DFT results

r2SCAN+rVV10 run on tetragonal BaI₄K₂ (space group I4̄2d, tetragonal) finished: formation enthalpy = -1.86 eV per atom
the Bethe-Salpeter equation (on r2SCAN's bands, from G0W0's gap) run on orthorhombic InO₄RbSi (space group Pna2₁, orthorhombic), gap: G0W0 finished: calculated optical gap (first bright exciton, based on the G₀W₀ band gap) = 5.62 eV
DFT-r2SCAN run on cubic Nb₇Zr (space group Im3̄m, cubic) finished: cell volume per atom = 18.5 Å3/atom
DFT-r2SCAN run on orthorhombic BeF₅Lu (space group Pnma, orthorhombic) finished: electronic dielectric constant = 2.13, min. optical phonon freq. (Γ point) = 43 cm^-1, max. Gamma-point phonon frequency (incl. LO/TO splitting) = 963 cm^-1
DFT-PBEsol run on monoclinic O₄SnTi (space group P2/c, monoclinic) (remark: without LO-TO splitting) finished: top zone-centre optical mode = 748 cm^-1
r2SCAN+rVV10 run on orthorhombic Ge₂PbS₃ (space group Pnma, orthorhombic) finished: ρ = 5.46 g/cc, cohesion energy = 3.82 eV per atom
DFT-r2SCAN run on hexagonal In₂Ni₃Pb (space group P6/mmm, hexagonal) finished: net magnetic moment μ = 0.00 μB per atom
r2SCAN+rVV10 run on hexagonal Br₃Hf (space group P6₃/mcm, hexagonal) finished: cell volume per atom = 29.8 Å3/atom
DFT-r2SCAN run on PdSiSe3 (space group C2/m) finished: electronic dielectric constant = 8.02
DFT-HSE06 run on orthorhombic CaSiSr (space group Pnma, orthorhombic) finished: calculated electronic band gap = 0.86 eV
DFT-r2SCAN run on orthorhombic Ba₂HfO₇W (space group Ama2, orthorhombic) finished: electronic dielectric constant = 4.33
DFT-HSE06 run on orthorhombic AsIn₃Te₃ (space group Amm2, orthorhombic) finished: formation enthalpy = -0.40 eV per atom